Simulation summary

Calculations on Eu2GdSbO6 (space group I4/m, tetragonal) with r2SCAN yield an electron eff. mass (ab plane) of 0.44 mₑ and an electron effective mass along c of 0.43 mₑ. Calculations on RbCaUCl6 (space group P-31c) with r2SCAN+U yield an electron eff. mass (ab plane) of 8.0 mₑ.